formula, symmetry, system, method, remark, result
two-atom system of uncharged F and Cl in free space, -, "lowest-energy electronic solution found, interaction potential in units of the bare nucleus–nucleus Coulomb energy", scalar-relativistic r2SCAN, not checked against measurements, screening function of the repulsive pair potential at 0.35 Å 0.160; screening function of the repulsive pair potential at 0.4 Å 0.132; screening function of the repulsive pair potential at 0.45 Å 0.112; screening function of the repulsive pair potential at 0.5 Å 0.0957; screening function of the repulsive pair potential at 0.6 Å 0.0663; screening function of the repulsive pair potential at 0.7 Å 0.0427
amorphous gallium-zinc oxide (5:1 Ga:Zn), -, "Zn atom (bonded to 5 O at 1.95 to 2.18 Å), undefected host, quenched structure no. 1", DFT (r2SCAN), such values missed their lab check; a learned potential made the glass, ⁶⁷Zn NMR quadrupolar coupling parameter C_Q 21.2 MHz; electric field gradient asymmetry parameter 0.49
WCl* on W(110), -, -, rev-vdW-DF2, "some starts fell apart, so it may be short-lived", nearest-neighbor distance from adsorbate W to surface W 2.51 Å; length of the W–Cl bond in the adsorbed state 2.29 Å
V_O–2F complex near the interface of m-HfO2(001) on a-SiO2, -, 0.2 Å from interface 1 in m-HfO2, DFT (r2SCAN), one site in one model; shallow levels aren't counted; includes a wider rearrangement of the stack, stable charge q for EF at the VBM of monoclinic HfO2 0.00 e; lowest-formation-energy charge state for EF at the conduction band edge of m-HfO2 -2 e
Se vacancy near the interface of amorphous HfO2 on monolayer WSe2, -, "1.6 Å from interface 2 on the monolayer WSe2 side, 3-fold W-coordinated site", HSE06+D3(BJ), one site in one model; this method missed its lab check, "isotropic hyperfine coupling constant A_iso of the 183W nucleus with the most spin density, charge state -1 -8.6 MHz"
amorphous In-Ga-Zn-O (In:Ga:Zn = 2:1:2), -, "O atom (neighbours In at 2.03 Å (which has 4 O), In at 2.12 Å (5 O), In at 2.25 Å (5 O), In at 2.30 Å (6 O); 1.85 Å from the defect) at an O vacancy (charge +2; the missing O was bonded to 2 In and 1 Zn; nearest metals In at 2.3 Å, In at 2.4 Å, Zn at 2.8 Å, In at 2.8 Å and In at 3.1 Å)", LAK on r2SCAN geometries, such values missed their lab check; a learned potential made the glass, C_Q(¹⁷O) -1.47 MHz; electric field gradient asymmetry parameter 0.39
α-quartz SiO2, -, "Y(Si), spin state with total moment 2 μB for defect charge +1 and 1 μB for defect charge 0", hybrid DFT (HSE06), it has rearranged away from the named sites; the same atoms are lower as another defect; such energies were too low in their lab check, classical (Franck-Condon) emission energy for radiative electron capture at charge +1 4.98 eV; vertical hole photoionization energy of the defect in charge state +1 2.84 eV
COS on amorphous Al2O3 with 7.2 OH/nm², -, "intact molecule, surface coverage 0.90 nm^-2", ωB97M-V//r2SCAN+rVV10, "not checked against measurements; one small patch, and a learned potential made the glass; the surface is metastable, as it has a lower form", "electronic adsorption energy ΔE_ads, exothermic negative -0.50 eV"
PtAl, "P2_13, No. 198", "freestanding [111]-oriented nanowire, 1.46 nm in diameter,, wire stoichiometry Al49Pt49, 98 atoms in the 1D unit cell", PBEsol on rescaled r2SCAN geometries, not checked against measurements, energy per atom relative to the bulk crystal at 0 K 0.537 eV/atom; excess energy per unit nominal surface area at 0 K 2.18 J m-2
clean NiSi(010) surface (indexed in Pnma with b as the shortest axis), -, "Si atom (bonded to 3 C and Cl) of intact adsorbed SiMe3Cl, coverage 0.89 × 10¹⁴ cm⁻²", r2SCAN ΔSCF on r2SCAN+rVV10 geometries, "its lab check passed, but had no case like this; the thin slab distorts; the surface is metastable, as it has a lower form; at best metastable, as a reacted form is lower; the hole is probably overscreened in this small cell", Si 2p3/2 core-level binding energy relative to EF (calibrated against one experimental peak) 101.58 eV; ΔEB(Si 2p3/2) relative to the substrate line 2.01 eV; relaxation contribution to the Si 2p3/2 chemical shift with respect to the substrate peak 1.81 eV
rutile modification of TiO2, -, "(001) film, in-plane strain 25% of that for full clamping to SnO2, space group I212121", DFT (PBEsol), not checked against measurements; its symmetry isn't settled; a negative frequency is imaginary, "lowest zone-centre optical mode frequency (24-atom cell, LO–TO splitting neglected) -7 cm-1; frequency of the highest zone-center optical mode (24 atoms per cell, no LO/TO splitting) 782 cm-1"
gas-phase reaction Si(CH3)2(N(CH3)2)2 + Si(O)(OSiH3)3 → Si(CH2)(CH3)(N(CH3)2)2 + Si(OH)(OSiH3)3, -, "second reactant: a molecular model of a non-bridging oxygen, which is an Si-O radical; surface modeled: silica", transition-state theory with Eckart tunneling on PW6B95-D3(BJ)//ωB97X-D3(BJ), "not checked against measurements; overstated, as the saddle lies below the reactants", log₁₀ of the second-order rate constant (cm³ molecule⁻¹ s⁻¹) in the infinite-pressure limit at 100 °C -13.0; log₁₀ of the second-order rate constant (cm³ molecule⁻¹ s⁻¹) in the infinite-pressure limit at 200 °C -14.1; log₁₀ of the second-order rate constant (cm³ molecule⁻¹ s⁻¹) in the infinite-pressure limit at 300 °C -14.7; log₁₀ of the second-order rate constant (cm³ molecule⁻¹ s⁻¹) in the infinite-pressure limit at 400 °C -15.1
"CN/ScSi(010) adlayer (Sc/Si-terminated substrate, cell axes c < a < b)", -, surface cell area 1.16 nm², optB88-vdW//rev-vdW-DF2, not checked against measurements, "ΔEf per adsorbate at θ = 0.9 nm⁻² (ref. CH4(g), NH3(g), H2(g)) 1.00 eV; ΔEf per adsorbate at θ = 3.4 nm⁻² (ref. CH4(g), NH3(g), H2(g)) 1.08 eV; ΔEf per adsorbate at θ = 4.3 nm⁻² (ref. CH4(g), NH3(g), H2(g)) 1.20 eV; ΔEf per adsorbate at θ = 5.2 nm⁻² (ref. CH4(g), NH3(g), H2(g)) 1.33 eV; ΔEf per adsorbate at θ = 6.9 nm⁻² (ref. CH4(g), NH3(g), H2(g)) 1.66 eV"
the gas-phase reaction [AlMe2(NEtMe)]2 → 2 AlMe2(NEtMe), -, -, PBE0-D3(BJ), not checked against measurements, "enthalpy of dissociation at 298 K 231.7 kJ mol⁻¹; reaction entropy ΔSr (298 K, 1 bar) 247 J/(mol K)"
second TS in the aqueous In-O bond-breaking reaction between HCl and the In(OH)F(H2O)-OIn(OH)2(H2O) cluster model of In2O3, -, "3 further explicit waters, etchant at 1 mol/L, its parts already together, a path on which the metal first binds the new group; at this point: In-O breaks", ωB97M-V/SMD//B3LYP-D4, -, In-O Wiberg bond order (bond to the leaving group) 0.08; q_IAO(central In) 1.50 e; partial charge on the leaving oxygen from intrinsic atomic orbital analysis -0.92 e
bond scission of adsorbed CH3C(CH3)N that gives CH3C(CH2)N* and H* on cobalt (0001), -, -, optB88-vdW//rev-vdW-DF2, not checked against measurements, "surface reaction energy ΔE, each adsorbate in its own cell 0.08 eV"